PBEsol gives a v_{Pt}× center (site 3 of 4) in monoclinic La₃Pt₈Zn (space group #8) (supercell size: 36 atoms) an average DOS within approximately ±0.4 eV of the Fermi level of 0.474 states/eV per atom.
N12 gives a Zn_{W} center in orthorhombic WP₂ (space group #36) (substituted fraction x = 1/12) an average DOS within approximately ±0.4 eV of the Fermi level of 0.240 states/eV per atom.
SG4 gives a Cd_{In} center in tetragonal LaPdIn₄Ga₂ (space group #123) (substituted fraction x = 1/16) an average DOS within approximately ±0.4 eV of the Fermi level of 0.299 states/eV per atom.
HSE06 predicts that monoclinic CrWN₂ (space group #8) has an average DOS within approximately ±0.4 eV of the Fermi level of 0.214 states/eV per atom and a maximum local spin moment of 2.928 Bohr magnetons.